First-principles data

Formula & Symmetry & Case & Theory & Remark & Result \\
\hline
tantalum nitride & P$\bar{6}$2m & sulfur diffusing interstitially, resting state: S_N + kicked-out N & r2SCAN & not checked against measurements; the small cell strains the interstitial, raising its energy; the small cell strains the saddle, raising its energy; a lower path may have been missed & migration barrier for 3D diffusion without ZPE correction 5.37 eV; migration energy for three-dimensional diffusion including zero-point energy 5.35 eV \\
titanium disilicide & Cmcm & iodine diffusing interstitially, resting state: I_Si + kicked-out Si & r2SCAN+rVV10 on rescaled r2SCAN geometries & not checked against measurements; the lowest interstitial has a host atom off its site, which may take a high barrier to reach; the small cell strains the interstitial, raising its energy; the small cell strains the saddle, raising its energy; a lower path may have been missed; reaching this path from the most stable site may cost more & migration barrier for 3D diffusion without ZPE correction 3.39 eV; activation energy for three-dimensional migration including r2SCAN zero-point energy 3.39 eV \\
rhodium silicide & Pnma & bromine diffusing interstitially, resting state: Br_Si + kicked-out Si & RPBE on rescaled r2SCAN geometries & not checked against measurements; the lowest interstitial has a host atom off its site, which may take a high barrier to reach; the small cell strains the interstitial, raising its energy; the small cell strains the saddle, raising its energy; a lower path may have been missed & migration barrier for 3D diffusion without ZPE correction 2.14 eV; activation energy for three-dimensional migration including r2SCAN zero-point energy 2.14 eV \\
titanium silicon carbide & P6$_{3}$/mmc & hydrogen diffusing interstitially & RPBE on rescaled r2SCAN geometries & not checked against measurements & migration barrier for 3D diffusion without ZPE correction 1.20 eV; activation energy for three-dimensional migration including r2SCAN zero-point energy 1.35 eV \\
TiTaN$_{2}$ & I4$_{1}$/amd & hydrogen diffusing interstitially & r2SCAN & not checked against measurements; the real crystal is probably full of vacancies, unlike this ideal one & migration barrier for 3D diffusion without ZPE correction 1.02 eV; migration energy for three-dimensional diffusion including zero-point energy 0.97 eV \\
Al & Fm-3m & P migration by the interstitial mechanism & RPBE on rescaled r2SCAN geometries & not checked against measurements; the barrier differs much at the rougher settings that chose the path & migration barrier for 3D diffusion without ZPE correction 0.10 eV; activation energy for three-dimensional migration including r2SCAN zero-point energy 0.09 eV \\
cobalt aluminide & Pm$\bar{3}$m & helium diffusing interstitially & RPBE on rescaled r2SCAN geometries & not checked against measurements; run without spin, though r2SCAN would give the crystal moments; the barrier differs much at the rougher settings that chose the path & migration barrier for 3D diffusion without ZPE correction 0.20 eV; activation energy for three-dimensional migration including r2SCAN zero-point energy 0.18 eV \\
trimolybdenum silicide & Pm$\bar{3}$n & sulfur diffusing interstitially & r2SCAN & not checked against measurements & migration barrier for 3D diffusion without ZPE correction 0.46 eV; migration energy for three-dimensional diffusion including zero-point energy 0.44 eV \\
IrSi & Pnma & I migration by the interstitial mechanism, at rest I takes a site of Si and pushes that atom out & RPBE on rescaled r2SCAN geometries & not checked against measurements; the lowest interstitial has a host atom off its site, which may take a high barrier to reach; the small cell strains the interstitial, raising its energy; the small cell strains the saddle, raising its energy; a lower path may have been missed; reaching this path from the most stable site may cost more & migration barrier for 3D diffusion without ZPE correction 2.68 eV; activation energy for three-dimensional migration including r2SCAN zero-point energy 2.67 eV \\
palladium silicide & P$\bar{6}$2m & helium diffusing interstitially & r2SCAN & not checked against measurements & migration barrier for 3D diffusion without ZPE correction 2.03 eV; migration energy for three-dimensional diffusion including zero-point energy 2.03 eV \\
hafnium nitride & Fm$\bar{3}$m & carbon diffusing interstitially, resting state: C_N + kicked-out N & r2SCAN+rVV10 on rescaled r2SCAN geometries & not checked against measurements; reaching this path from the most stable site may cost more & migration barrier for 3D diffusion without ZPE correction 2.46 eV; activation energy for three-dimensional migration including r2SCAN zero-point energy 2.44 eV \\
molybdenum mononitride & Pnma & fluorine diffusing interstitially & r2SCAN & not checked against measurements; the small cell strains the saddle, raising its energy & migration barrier for 3D diffusion without ZPE correction 2.60 eV; migration energy for three-dimensional diffusion including zero-point energy 2.57 eV \\
Ta$_{4}$N$_{5}$ & I4/m & boron diffusing interstitially & r2SCAN & not checked against measurements; the barrier for three-dimensional diffusion is at rougher settings; one hop wasn't confirmed by a DFT saddle, so a barrier may be higher; a lower path may have been missed & migration barrier for 3D diffusion without ZPE correction 3.47 eV; migration energy for three-dimensional diffusion including zero-point energy 3.43 eV \\
tantalum carbide & Fm$\bar{3}$m & helium diffusing interstitially & r2SCAN & not checked against measurements; the barrier differs much at the rougher settings that chose the path & migration barrier for 3D diffusion without ZPE correction 0.67 eV; migration energy for three-dimensional diffusion including zero-point energy 0.64 eV \\
vanadium & Im$\bar{3}$m & fluorine diffusing interstitially & RPBE on rescaled r2SCAN geometries & not checked against measurements; run without spin, though r2SCAN would give the crystal moments & migration barrier for 3D diffusion without ZPE correction 0.54 eV; activation energy for three-dimensional migration including r2SCAN zero-point energy 0.53 eV \\
zirconium & P6$_{3}$/mmc & boron diffusing interstitially & r2SCAN & this method missed its lab check on diffusivities & migration barrier for 3D diffusion without ZPE correction 1.65 eV; migration energy for three-dimensional diffusion including zero-point energy 1.62 eV \\
niobium carbide & Fm$\bar{3}$m & chlorine diffusing interstitially, resting state: Cl_C + kicked-out C & PBEsol on rescaled r2SCAN geometries & not checked against measurements; the small cell strains the interstitial, raising its energy; the small cell strains the saddle, raising its energy; a lower path may have been missed; reaching this path from the most stable site may cost more & migration barrier for 3D diffusion without ZPE correction 4.06 eV; activation energy for three-dimensional migration including r2SCAN zero-point energy 4.06 eV \\
TiAlN$_{2}$ & I4$_{1}$/amd & sulfur diffusing interstitially, resting state: S_N + kicked-out N & r2SCAN+rVV10 on rescaled r2SCAN geometries & not checked against measurements; the small cell strains the interstitial, raising its energy; the small cell strains the saddle, raising its energy; a lower path may have been missed & migration barrier for 3D diffusion without ZPE correction 3.83 eV; activation energy for three-dimensional migration including r2SCAN zero-point energy 3.82 eV \\
zirconium diboride & P6/mmm & fluorine diffusing interstitially & r2SCAN+rVV10 on rescaled r2SCAN geometries & not checked against measurements & migration barrier for 3D diffusion without ZPE correction 1.59 eV; activation energy for three-dimensional migration including r2SCAN zero-point energy 1.56 eV \\
Nb$_{4}$N$_{3}$ & I4/mmm & boron diffusing interstitially, via a kick-out step in which B replaces a lattice N atom & r2SCAN+rVV10 on rescaled r2SCAN geometries & not checked against measurements; a lower path may have been missed & migration barrier for 3D diffusion without ZPE correction 4.73 eV; activation energy for three-dimensional migration including r2SCAN zero-point energy 4.69 eV \\
titanium carbide & Fm$\bar{3}$m & fluorine diffusing interstitially, resting state: F_C + kicked-out C & r2SCAN+rVV10 on rescaled r2SCAN geometries & not checked against measurements; a lower path may have been missed & migration barrier for 3D diffusion without ZPE correction 4.68 eV; activation energy for three-dimensional migration including r2SCAN zero-point energy 4.69 eV \\
OsAl & Pm-3m & He migration by the interstitial mechanism & PBEsol on rescaled r2SCAN geometries & not checked against measurements & migration barrier for 3D diffusion without ZPE correction 0.54 eV; activation energy for three-dimensional migration including r2SCAN zero-point energy 0.54 eV \\
tantalum & P4$_{2}$/mnm & hydrogen diffusing interstitially & r2SCAN & this method missed its lab check on activation energies & migration barrier for 3D diffusion without ZPE correction 0.52 eV; migration energy for three-dimensional diffusion including zero-point energy 0.52 eV \\
nickel monoaluminide & Pm$\bar{3}$m & iodine diffusing interstitially, resting state: I_Al + kicked-out Al & r2SCAN & not checked against measurements; the lowest interstitial has a host atom off its site, which may take a high barrier to reach; the small cell strains the interstitial, raising its energy; the small cell strains the saddle, raising its energy; reaching this path from the most stable site may cost more & migration barrier for 3D diffusion without ZPE correction 0.69 eV; migration energy for three-dimensional diffusion including zero-point energy 0.68 eV \\